Simulation summary

Formula	Symmetry	System	Functional	Nearest-neighbor S-C distance (charge state +1) [Å]	off-center displacement of S (charge state +1) [Å]	Nearest-neighbor S-C distance (charge state 0) [Å]	off-center displacement of S (charge state 0) [Å]	Nearest-neighbor S-Si distance (charge state -1) [Å]	off-center displacement of S (charge state -1) [Å]
orthorhombic Si2CN4	Aea2	S_N, lattice site of multiplicity 8 and Wyckoff letter b, bonded to 1 C, bond lengths averaging 1.21 Å	DD-RSH-CAM	1.63	0.87	1.73	0.74	1.99	0.80